Computed values

We ran transition-state theory on r²SCAN+rVV10 on the reaction Mo(CO)6 → Mo(CO)5* + CO on pristine amorphous HfO2 (at a gas pressure of 10 Pa, in a 1.19 nm² simulation cell) (remark: this method missed its lab check on sticking probabilities; one patch of a glass that a learned potential made) and found that its log10 of the net rate per site in s⁻¹, ignoring competing reactions (150 °C) is 1.1, its log10 of the net rate per site in s⁻¹, ignoring competing reactions (250 °C) is 0.8, its log10 of the net rate per site in s⁻¹, ignoring competing reactions (350 °C) is 0.5 and its log10 of the net rate per site in s⁻¹, ignoring competing reactions (450 °C) is 0.3.